First-principles data

Calculations on a (001) slab of BaAgAuBi$_{2}$ (P2$_{1}$/m, No. 11) (terminated by Ag over 2 Bi) with r2SCAN+rVV10 yield a work function of 3.95 eV.
With r2SCAN with HSE06 band edges, we obtain for Be on B's site in Rb2SbB3O8 (P21/c) (site 4e at 0.1 0.17 0.71) an emission width at 300 K (electron capture at charge 0) of 0.89 eV.
Calculations on the (10-11) surface of BaCu2Si (R-3m) (ending in Cu over Ba and, on the other side, ending in Si over Cu) with r2SCAN yield a mean surface energy of 1.09 J/m² and a mean tensile surface stress averaged over directions of 0.0 N/m.
With r2SCAN with HSE06 band edges, we obtain for vanadium incorporated on the Ga sublattice in InGa$_{2}$N$_{3}$ (Cmc2$_{1}$, No. 36) (remark: further charges may be stable) a transition level above valence band (+2/+1) of 1.44 eV and a transition level below conduction band (+2/+1) of 0.72 eV.